DFT results

Within rev-vdW-DF2, Rh(CH$_{2}$CHCH$_{2}$)$_{3}$ adsorbed on Rh(111) with an O precoverage of 10.2 nm⁻² (A = 1.57 nm²) (remark: this method missed its lab check on clean surfaces) is found to have an adsorption energy (negative if bound) of -1.32 eV.
Within scalar-relativistic LDA, the krypton–molybdenum neutral-atom pair in isolation (lowest state found, impact parameter b = 0, vs. E$_{cm}$) (remark: not checked against measurements) is found to have a distance of closest approach (at 1000 eV) of 0.639 Å and a distance of closest approach (at 3000 eV) of 0.4596 Å.
SiH3 adsorbed on Ni/Si-terminated NiSi(111) precovered with 1.9 (Cp) per nm² (1.54 nm² cell) was studied in optB88-vdW//rev-vdW-DF2 (remark: the same calculation in rev-vdW-DF2 missed its lab check on clean surfaces), where its formation energy (against SiH4(g) and H2(g)) equals -0.98 eV.
tetragonal dizirconium silicide (Zr$_{2}$Si) [I4/mcm] was studied in PBEsol + Boltzmann transport (remark: the same calculation in r2SCAN missed its lab check), where its phonon-limited resistivity at 373 K (along a) equals 37.9 μΩ cm, its phonon-limited resistivity at 373 K (along c) equals 15.2 μΩ cm and its phonon-limited resistivity at 373 K (averaged over directions) equals 25.3 μΩ cm.
Within rev-vdW-DF2, Al(dmap) adsorbed on Al-terminated θ-CuAl2(001) (dmap: 1-dimethylamino-2-propoxide) is found to have a net Bader charge on the adsorbate of 0.04 e, a work function change on adsorption (one adsorbate per 1.46 nm²) of -1.28 eV and a highest harmonic wavenumber of the adsorbate of 3036 cm-1.
The removal of one surface atom as Cu(g) on initially bare Cu(110), after adsorbing 8.4 I per nm² (0.72 nm² cell) was studied in RPBE//r²SCAN+rVV10 (remark: not checked against measurements; a rebuilt layer, which a real surface needn't reach; an upper bound), where its removal energy (at the easiest site found, with any ligands taken from the surface) equals 3.09 eV.
ZnEt2 adsorbed on a free monolayer of MoS2, with one top S in 16 missing (coverage 0.72 per nm², intact) was studied in r²SCAN+rVV10, where its net Bader charge on the adsorbate equals 0.01 e and its vacuum level shift on adsorption equals -0.02 eV.
Within r2SCAN meta-GGA, an O atom (bonded to 2 In and 1 Ga; 3.48 Å from the defect) at an O vacancy (charge +2; the missing O was bonded to 2 In and 2 Zn; nearest metals Zn at 2.5 Å, Zn at 2.5 Å, In at 2.5 Å, In at 3.0 Å and Zn at 3.1 Å) in amorphous phase of In-Ga-Zn-O with 2:1:3 cation stoichiometry (remark: not checked against measurements; a learned potential made the glass; without the cell's charged background, about 0.2 eV higher per unit of positive charge; with the core hole its sign may differ) is found to have an initial-state O 1s binding-energy shift (relative to its element's mean in the defect-free film) of 0.57 eV and an initial-state O 1s binding-energy shift (relative to the same atom without the defect) of 0.51 eV.
the gas-phase oxidative addition MoCp(CO)(NO) + SiH4 → MoH(SiH3)Cp(CO)(NO) was studied in collision theory for hard spheres 5 Å across (remark: not checked against measurements; no saddle was found, and the real rate may be far lower; may be far slower at low pressure), where its log10 of an upper bound on the rate constant in cm³ molecule⁻¹ s⁻¹ (100 °C, high-pressure limit) equals -9.4, its log10 of an upper bound on the rate constant in cm³ molecule⁻¹ s⁻¹ (200 °C, high-pressure limit) equals -9.3, its log10 of an upper bound on the rate constant in cm³ molecule⁻¹ s⁻¹ (300 °C, high-pressure limit) equals -9.3 and its log10 of an upper bound on the rate constant in cm³ molecule⁻¹ s⁻¹ (400 °C, high-pressure limit) equals -9.3.
Within scalar-relativistic r²SCAN, an isolated pair of neutral Zr and Ba atoms (lowest electronic state found, spin-unrestricted) is found to have an expectation value of S² (0.8 Å apart) of 2.01, an expectation value of S² (0.9 Å apart) of 2.01, an expectation value of S² (1 Å apart) of 2.01, an expectation value of S² (1.1 Å apart) of 2.02, an expectation value of S² (1.2 Å apart) of 2.02 and an expectation value of S² (1.3 Å apart) of 6.01.
Within r²SCAN+rVV10, the reaction HfI* + 3 F* → Hf vacancy + HfF3I(g) at a top Hf atom (originally bonded to 6 F) on (100)-oriented HfF$_{4}$ surface (cell area 1.52 nm²) (remark: not checked against measurements) is found to have a desorption energy of the etch product of 3.57 eV.
the gas-phase reaction InMe2(NHMe) → InHMe2 + HN=CH2 was studied in CCSD(T)//PBE0-D3(BJ) (remark: not checked against measurements), where its activation enthalpy at 298 K (one step) equals 141.8 kJ/mol.